First-principles data

With TASK on r2SCAN geometries, we obtain for cubic BN (F-43m) with C on 3.12% of the B sites (2.7×10²¹ cm⁻³) (periodic array of neutral dopants, at the undoped r2SCAN lattice, site symmetry 3m, no spin-orbit coupling) (remark: not checked against measurements) a shift of the lowest minority-spin VBM-derived level upon doping of -0.969 eV, a spectral weight of the lowest sublevel of the split VB edge for minority spin of 9 %, a change in energy with doping of the next-to-lowest level split from the top of the valence band, for minority spin of -0.063 eV, a spectral weight of the second-lowest-energy component of the split valence band maximum in the minority-spin channel of 65 %, a minority-spin shift upon doping of the 3rd-lowest valence-band-edge sublevel of 0.479 eV and a spectral weight of the third-lowest level into which the valence band edge splits, minority spin of 24 %.
Calculations on O-substituted SiGe (F-43m, 3.12% O occupancy on the Ge site, 7.3×10²⁰ cm⁻³) (ordered alloy, periodic array of neutral dopants, at the undoped r2SCAN lattice, site symmetry mm2, no spin-orbit coupling) with DFT (r2SCAN) (remark: not checked against measurements) yield a dopant-induced energy shift of the lowest-lying state split from the valence-band edge of -0.242 eV, a spectral weight in the lowest-energy level arising from valence band edge splitting of 18 %, a valence band edge shift due to doping (second split component from the bottom) of -0.171 eV, a SW of the 2nd-lowest VBM sublevel of 28 %, an energy shift with doping of the third-lowest level split from the valence band edge of 0.017 eV and a third-lowest split VB-edge level spectral weight of 30 %.
With HSE06 on r2SCAN+rVV10 geometries, we obtain for 2H-WSe2 (P63/mmc) substitutionally doped with ruthenium to 6.7×10²⁰ cm⁻³ (4.17% of the tungsten sites) (no SOC, bulk layered, periodic neutral dopants at the undoped r2SCAN+rVV10 lattice constants, mm2 site) (remark: not checked against measurements; another form is close in energy, and other methods may prefer it) a dopant-induced energy shift of the lowest-lying state split from the valence-band edge of -0.119 eV, a spectral weight in the lowest-energy level arising from valence band edge splitting of 77 %, a valence band edge shift due to doping (second split component from the bottom) of 0.276 eV and a SW of the 2nd-lowest VBM sublevel of 16 %.
Calculations on AlAs (F-43m) with Mg on 1.56% of the Al sites (3.4×10²⁰ cm⁻³) (periodic array of neutral dopants, at the undoped r2SCAN lattice, no spin-orbit coupling) with TASK on r2SCAN geometries (remark: not checked against measurements) yield a dopant-induced energy shift of the lowest-lying state split from the valence-band edge of -0.273 eV, a spectral weight in the lowest-energy level arising from valence band edge splitting of 10 %, a valence band edge shift due to doping (second split component from the bottom) of 0.058 eV and a SW of the 2nd-lowest VBM sublevel of 90 %.
Calculations on GaN (P63mc) at a doping level of 1.2×10²¹ cm⁻³ (2.78% substitution of Ga by Ca) (periodically repeated neutral dopants, lattice constants fixed at the undoped r2SCAN values, no SOC) with TASK on r2SCAN geometries (remark: not checked against measurements; its carriers are neither clearly free nor bound; the valence band edge is ill-defined) yield a shift of the lowest minority-spin VBM-derived level upon doping of -0.115 eV, a spectral weight of the lowest sublevel of the split VB edge for minority spin of 46 %, a change in energy with doping of the next-to-lowest level split from the top of the valence band, for minority spin of 0.167 eV and a spectral weight of the second-lowest-energy component of the split valence band maximum in the minority-spin channel of 50 %.
Calculations on Cd-substituted BAs (F-43m, 1.56% Cd occupancy on the B site, 5.7×10²⁰ cm⁻³) (periodically repeated neutral dopants, lattice constants fixed at the undoped r2SCAN values, no SOC) with LAK on r2SCAN geometries (remark: not checked against measurements; its carriers are neither clearly free nor bound; the valence band edge is ill-defined) yield a dopant-induced energy shift of the lowest-lying state split from the valence-band edge of -0.402 eV, a spectral weight in the lowest-energy level arising from valence band edge splitting of 39 %, a valence band edge shift due to doping (second split component from the bottom) of 0.330 eV and a SW of the 2nd-lowest VBM sublevel of 59 %.
With LAK on r2SCAN geometries, we obtain for Ge-substituted GaP (F-43m, 3.12% Ge occupancy on the P site, 7.7×10²⁰ cm⁻³) (periodically repeated neutral dopants, lattice constants fixed at the undoped r2SCAN values, no SOC) (remark: not checked against measurements) a dopant-induced energy shift of the lowest-lying state split from the valence-band edge of -0.536 eV, a spectral weight in the lowest-energy level arising from valence band edge splitting of 17 %, a valence band edge shift due to doping (second split component from the bottom) of 0.221 eV and a SW of the 2nd-lowest VBM sublevel of 82 %.
With DFT (r2SCAN), we obtain for In2O3 (Ia-3) with As on 3.12% of the In sites (9.5×10²⁰ cm⁻³) (periodic array of neutral dopants, site beside 6 O, at the undoped r2SCAN lattice, site symmetry 1, no spin-orbit coupling) (remark: not checked against measurements; another form is close in energy, and other methods may prefer it) a dopant-induced energy shift of the lowest-lying state split from the valence-band edge of -0.299 eV, a spectral weight in the lowest-energy level arising from valence band edge splitting of 9 %, a valence band edge shift due to doping (second split component from the bottom) of -0.114 eV, a SW of the 2nd-lowest VBM sublevel of 21 %, an energy shift with doping of the third-lowest level split from the valence band edge of 0.057 eV and a third-lowest split VB-edge level spectral weight of 60 %.
With DFT (r2SCAN), we obtain for Sb-substituted ZnTe (F-43m, 1.56% Sb occupancy on the Te site, 2.8×10²⁰ cm⁻³) (ordered doping with neutral centers, lattice parameters constrained to undoped r2SCAN+rVV10 values, excluding spin-orbit coupling) (remark: not checked against measurements) a dopant-induced energy shift of the lowest-lying state split from the valence-band edge of -0.242 eV, a spectral weight in the lowest-energy level arising from valence band edge splitting of 19 %, a valence band edge shift due to doping (second split component from the bottom) of 0.111 eV and a SW of the 2nd-lowest VBM sublevel of 80 %.
Calculations on Si_Ti-doped TiO2 anatase (I41/amd) at 1.56% Ti-site occupancy (4.6×10^20 cm^-3) (periodically repeated neutral dopants, lattice constants fixed at the undoped r2SCAN values, no SOC) with DFT (r2SCAN) (remark: not checked against measurements) yield a dopant-induced energy shift of the lowest-lying state split from the valence-band edge of -0.038 eV, a spectral weight in the lowest-energy level arising from valence band edge splitting of 41 %, a valence band edge shift due to doping (second split component from the bottom) of 0.059 eV and a SW of the 2nd-lowest VBM sublevel of 55 %.
Calculations on GaAlAs2 (P-4m2) with Cd on 6.25% of the Al sites (6.8×10²⁰ cm⁻³) (ordered alloy, periodic array of neutral dopants, at the undoped r2SCAN lattice, no spin-orbit coupling) with DFT (r2SCAN) (remark: not checked against measurements) yield a dopant-induced energy shift of the lowest-lying state split from the valence-band edge of -0.589 eV, a spectral weight in the lowest-energy level arising from valence band edge splitting of 8 %, a valence band edge shift due to doping (second split component from the bottom) of 0.118 eV and a SW of the 2nd-lowest VBM sublevel of 90 %.
Calculations on cubic SiC (3C, F-43m) with 6.25% of the carbon atoms replaced by thallium (3.0×10²¹ cm⁻³) (periodically repeated neutral dopants, lattice constants fixed at the undoped r2SCAN values, no SOC) with DFT (r2SCAN) (remark: not checked against measurements; the valence band edge is ill-defined) yield an energy of the lowest majority-spin VBM-derived level relative to the undoped VBM of -0.569 eV, a spectral wt. (lowest VB-edge sublevel, maj. spin) of 68 %, an energy of the second-lowest majority-spin VBM-derived level relative to the undoped VBM of 1.992 eV and a spectral weight of the second-lowest-energy component of the split valence band maximum in the majority-spin channel of 23 %.
With DFT (r2SCAN), we obtain for heavily doped Ge (Fd-3m) with Cd substituting for 0.781% of the host atoms (3.4×10²⁰ cm⁻³) (periodic neutral impurities, r2SCAN lattice of the undoped host, spin-orbit coupling neglected, conduction band minimum taken at the L point) (remark: not checked against measurements) a dopant-induced energy shift of the lowest-lying state split from the valence-band edge of -0.369 eV, a spectral weight in the lowest-energy level arising from valence band edge splitting of 24 %, a valence band edge shift due to doping (second split component from the bottom) of 0.195 eV and a SW of the 2nd-lowest VBM sublevel of 75 %.
With DFT (r2SCAN), we obtain for wz-CdSe (P6_3mc) with 1.39% Cl substitution on the Se sublattice, 2.4×10²⁰ cm⁻³ (ordered doping with neutral centers, lattice parameters constrained to undoped r2SCAN+rVV10 values, excluding spin-orbit coupling) (remark: not checked against measurements) a dopant-induced energy shift of the lowest-lying state split from the valence-band edge of -0.259 eV, a spectral weight in the lowest-energy level arising from valence band edge splitting of 8 %, a valence band edge shift due to doping (second split component from the bottom) of -0.005 eV and a SW of the 2nd-lowest VBM sublevel of 90 %.
Calculations on InAlP2 (P-4m2) with 6.25% of the P sites occupied by Ge (1.4×10²¹ cm⁻³) (atomically ordered alloy, neutral dopants on a regular lattice, r2SCAN cell of the dopant-free crystal, SOC off) with HSE06 on r2SCAN geometries (remark: not checked against measurements; its carriers are neither clearly free nor bound; the valence band edge is ill-defined) yield a shift of the lowest minority-spin VBM-derived level upon doping of -0.306 eV, a spectral weight of the lowest sublevel of the split VB edge for minority spin of 23 %, a change in energy with doping of the next-to-lowest level split from the top of the valence band, for minority spin of 0.253 eV, a spectral weight of the second-lowest-energy component of the split valence band maximum in the minority-spin channel of 42 %, a minority-spin shift upon doping of the 3rd-lowest valence-band-edge sublevel of 0.928 eV and a spectral weight of the third-lowest level into which the valence band edge splits, minority spin of 26 %.
Calculations on 4H-SiC (P63mc) doped with 3.8×10²⁰ cm⁻³ N (0.781% of the Si sublattice) (uncharged dopants in a regular array, each on a quasi-cubic site next to 4 carbon atoms, r2SCAN lattice as before doping, mirror-only site symmetry, SOC ignored) with TASK on r2SCAN geometries (remark: not checked against measurements; another form is close in energy, and other methods may prefer it) yield a shift of the lowest minority-spin VBM-derived level upon doping of -0.080 eV, a spectral weight of the lowest sublevel of the split VB edge for minority spin of 22 %, a change in energy with doping of the next-to-lowest level split from the top of the valence band, for minority spin of -0.039 eV, a spectral weight of the second-lowest-energy component of the split valence band maximum in the minority-spin channel of 11 %, a minority-spin shift upon doping of the 3rd-lowest valence-band-edge sublevel of 0.008 eV and a spectral weight of the third-lowest level into which the valence band edge splits, minority spin of 49 %.
With TASK on r2SCAN geometries, we obtain for Hg-substituted GaAs (F-43m, 3.12% Hg occupancy on the Ga site, 6.9×10²⁰ cm⁻³) (periodically repeated neutral dopants, lattice constants fixed at the undoped r2SCAN values, no SOC) (remark: not checked against measurements) a dopant-induced energy shift of the lowest-lying state split from the valence-band edge of -0.672 eV, a spectral weight in the lowest-energy level arising from valence band edge splitting of 10 %, a valence band edge shift due to doping (second split component from the bottom) of 0.168 eV and a SW of the 2nd-lowest VBM sublevel of 88 %.
With TASK on r2SCAN geometries, we obtain for crystalline Si3Ge (P-4m2) with 7.5×10²⁰ cm⁻³ of Cd impurities at 6.25% Ge-site occupancy (atomically ordered alloy, neutral dopants on a regular lattice, r2SCAN cell of the dopant-free crystal, SOC off) (remark: not checked against measurements; its carriers are neither clearly free nor bound; the valence band edge is ill-defined) a dopant-induced energy shift of the lowest-lying state split from the valence-band edge of -0.666 eV, a spectral weight in the lowest-energy level arising from valence band edge splitting of 24 %, a valence band edge shift due to doping (second split component from the bottom) of 0.366 eV and a SW of the 2nd-lowest VBM sublevel of 73 %.
With TASK on r2SCAN+rVV10 geometries, we obtain for 2H-WS2 (P63/mmc) substitutionally doped with silicon to 7.7×10²⁰ cm⁻³ (2.08% of the sulfur sites) (layered bulk, neutral dopants in a periodic supercell, undoped r2SCAN+rVV10 lattice parameters, without SOC) (remark: not checked against measurements; the valence band edge is ill-defined) a dopant-induced energy shift of the lowest-lying state split from the valence-band edge of -0.272 eV, a spectral weight in the lowest-energy level arising from valence band edge splitting of 46 %, a valence band edge shift due to doping (second split component from the bottom) of 0.395 eV and a SW of the 2nd-lowest VBM sublevel of 51 %.
Calculations on the P-4m2 phase of InAlP2 in which cadmium substitutes for 12.5% of the indium atoms (1.4×10²¹ dopants per cm³) (atomically ordered alloy, neutral dopants on a regular lattice, r2SCAN cell of the dopant-free crystal, SOC off) with LAK on r2SCAN geometries (remark: not checked against measurements) yield a dopant-induced energy shift of the lowest-lying state split from the valence-band edge of -0.442 eV, a spectral weight in the lowest-energy level arising from valence band edge splitting of 9 %, a valence band edge shift due to doping (second split component from the bottom) of 0.166 eV and a SW of the 2nd-lowest VBM sublevel of 90 %.
Calculations on hexagonal MoTe2 (2H, P63/mmc) with 6.25% Sb occupancy of the Te site (1.6×10²¹ Sb atoms/cm³) (layered bulk, neutral dopants in a periodic supercell, undoped r2SCAN+rVV10 lattice parameters, without SOC) with TASK on r2SCAN+rVV10 geometries (remark: not checked against measurements) yield a dopant-induced energy shift of the lowest-lying state split from the valence-band edge of -0.376 eV, a spectral weight in the lowest-energy level arising from valence band edge splitting of 24 %, a valence band edge shift due to doping (second split component from the bottom) of 0.317 eV and a SW of the 2nd-lowest VBM sublevel of 70 %.
With DFT (r2SCAN), we obtain for the 4H polytype of SiC (P6₃mc) with vanadium substituted for 2.78% of its carbon atoms (1.3×10²¹ dopants per cm³) (neutral dopants in a periodic supercell, hexagonal site with 4 Si neighbours, lattice fixed at the undoped host's r2SCAN values, site symmetry m, without spin-orbit coupling) (remark: not checked against measurements; another form is close in energy, and other methods may prefer it) an energy of the lowest majority-spin VBM-derived level relative to the undoped VBM of -0.149 eV, a spectral wt. (lowest VB-edge sublevel, maj. spin) of 40 %, an energy of the second-lowest majority-spin VBM-derived level relative to the undoped VBM of -0.108 eV and a spectral weight of the second-lowest-energy component of the split valence band maximum in the majority-spin channel of 41 %.
Calculations on GaN (P63mc) at a doping level of 2.7×10²¹ cm⁻³ (6.25% substitution of N by P) (periodically repeated neutral dopants, lattice constants fixed at the undoped r2SCAN values, no SOC) with DFT (r2SCAN) (remark: not checked against measurements; the valence band edge is ill-defined) yield a dopant-induced energy shift of the lowest-lying state split from the valence-band edge of -0.244 eV, a spectral weight in the lowest-energy level arising from valence band edge splitting of 54 %, a valence band edge shift due to doping (second split component from the bottom) of 0.810 eV and a SW of the 2nd-lowest VBM sublevel of 38 %.
With LAK on r2SCAN geometries, we obtain for crystalline InAlP2 (P-4m2) with 6.8×10²⁰ cm⁻³ of C impurities at 6.25% In-site occupancy (ordered-alloy crystal, periodically repeated neutral dopant, fixed undoped r2SCAN cell, mirror-only (m) site, no spin–orbit coupling) (remark: not checked against measurements; another form is close in energy, and other methods may prefer it) a shift of the lowest minority-spin VBM-derived level upon doping of -0.171 eV, a spectral weight of the lowest sublevel of the split VB edge for minority spin of 12 %, a change in energy with doping of the next-to-lowest level split from the top of the valence band, for minority spin of -0.018 eV, a spectral weight of the second-lowest-energy component of the split valence band maximum in the minority-spin channel of 44 %, a minority-spin shift upon doping of the 3rd-lowest valence-band-edge sublevel of 0.192 eV and a spectral weight of the third-lowest level into which the valence band edge splits, minority spin of 29 %.
With LAK on r2SCAN geometries, we obtain for BAs (F-43m) with Mg on 1.56% of the B sites (5.7×10²⁰ cm⁻³) (periodic array of neutral dopants, at the undoped r2SCAN lattice, no spin-orbit coupling) (remark: not checked against measurements) a dopant-induced energy shift of the lowest-lying state split from the valence-band edge of -0.507 eV, a spectral weight in the lowest-energy level arising from valence band edge splitting of 22 %, a valence band edge shift due to doping (second split component from the bottom) of 0.199 eV and a SW of the 2nd-lowest VBM sublevel of 76 %.
With HSE06 on r2SCAN geometries, we obtain for Al_Zn-doped Zn2SnO4 (P4122) at 6.25% site fraction, 1.5×10²¹ Al/cm³ (dopants: neutral and periodic, site neighbors: 6 O, lattice: undoped r2SCAN, site symmetry: 2, SOC: off) (remark: not checked against measurements) a dopant-induced energy shift of the lowest-lying state split from the valence-band edge of -0.438 eV, a spectral weight in the lowest-energy level arising from valence band edge splitting of 12 %, a valence band edge shift due to doping (second split component from the bottom) of -0.048 eV, a SW of the 2nd-lowest VBM sublevel of 48 %, an energy shift with doping of the third-lowest level split from the valence band edge of 0.040 eV and a third-lowest split VB-edge level spectral weight of 26 %.
Calculations on cubic SrTiO3 (Pm-3m) with F on 1.23% of the O sites (6.2×10²⁰ cm⁻³) (periodic array of neutral dopants, at the undoped r2SCAN lattice, no spin-orbit coupling) with TASK on r2SCAN geometries (remark: not checked against measurements; forms that distort the whole host were lower) yield a dopant-induced energy shift of the lowest-lying state split from the valence-band edge of -0.207 eV, a spectral weight in the lowest-energy level arising from valence band edge splitting of 12 %, a valence band edge shift due to doping (second split component from the bottom) of -0.016 eV and a SW of the 2nd-lowest VBM sublevel of 87 %.